Computed values

* (110) V2MoAu surface (No. 123), 8.8 Å thick film: r2SCAN workfunction 4.67 eV